1. tetragonal ordered Cs0.5K0.5CuC2 [#123], +1% equibiaxial strain in (001): PET-OMat-S (machine-learned potential) volume 27.0 Å³ per atom
2. trigonal ordered Ga0.5Al0.5P0.25As0.75 [#156], uniaxial [0001] strain of +2%, laterally clamped: PBEsol+D3(BJ) hole mass (harmonic mean over directions) 0.187 m_e, energy relative to the unstrained cell 4.269 meV/atom, uniaxial stress, positive in tension 3.138 GPa
3. monoclinic Ti6C5Se [#12]: PBEsol volume 11.0 Å³ per atom
4. tetragonal BiSbTe [#129]: r²SCAN lowest optical phonon at the zone centre (negative if imaginary) -57.51 cm⁻¹
5. tetragonal NaCuC2 [#123]: PBEsol elastic constant C13 3.05 GPa, elastic constant C33 458.4 GPa, elastic constant C44 3.07 GPa, median energy of the optical transitions 3.800 eV, Poisson's ratio (Hill average) 0.289
6. hexagonal Zr4SnC2Se [#187], -0.75% equibiaxial strain in (0001): SevenNet-l3i5 (machine-learned potential) volume 17.3 Å³ per atom
7. orthorhombic Mn3Al2Ge [#65]: LDA density of states within about 0.2 eV of the Fermi level 0.544 states/eV per atom, spin polarisation near the Fermi level -43.91 %, largest spin moment on one atom 2.453 μB
8. tetragonal Au2CuIn [#123]: HISS density of states within about 0.2 eV of the Fermi level 0.216 states/eV per atom, mean Fermi velocity 14.36 10⁵ m/s
9. tetragonal KAgTlAlS4 [#82]: r²SCAN formation energy -0.77 eV per atom
10. PbB2O4 [Cccm]: HSE06 calculated smallest direct gap 3.693 eV, median energy of the optical transitions 9.765 eV
11. tetragonal LaFeSi3 [#107], uniaxially strained by -4.5% along [110]: optB88-vdW density of states within about 0.2 eV of the Fermi level 0.461 states/eV per atom
12. PInO3 [Pnma]: HSE06 calculated smallest direct gap 3.197 eV
13. trigonal HfZr3Ti3Mg [#156]: r²SCAN density 6.210 g/cm³, mean distance to the nearest neighbour 2.978 Å, lattice constant a 6.219 Å, lattice constant c 9.900 Å, mean distance from the Mg site to its 12 nearest neighbours 3.097 Å
14. tetragonal Ca2ZrS2Se2 [#139], at p = 3 GPa: LDA density of states within about 0.2 eV of the Fermi level 0.112 states/eV per atom
15. tetragonal V4CrNi3 [#123]: PET-OMat-S (machine-learned potential) (remark: without LO-TO splitting) highest zone-center phonon 299 cm⁻¹
16. hexagonal Mo3VSe8 [#187]: LDA density of states within about 0.4 eV of the Fermi level 0.245 states/eV per atom, spin polarisation near the Fermi level -2.62 %, largest spin moment on one atom 0.396 μB